Simulation summary

crystal  symmetry  experiment  functional  B0 [GPa]
γ′-Ni3Al  Pm-3m  bulk modulus = 174 GPa  optB88-vdW  184
ErPdBi  F-43m  -  HSE06  89